DFT results

At the HSE06+D3 level, C₃Se₈ in P1̄, No. 2 (external pressure of 1 GPa) shows a calculated band gap of 1.79 eV.
At the r2SCAN level, SrCuMnGe2 in I-4m2 shows a minimum optical phonon frequency ω_min at the Γ point (imaginary modes negative) of 75.24 cm⁻¹.
According to RPA@r²SCAN, YAl2GaN4 in Cmmm has a formation energy of -0.99 eV per atom.
According to vdW-DF-cx, HfBaN₂ in P4/nmm, No. 129 (remark: doubtful) has a me* of 0.27 m₀.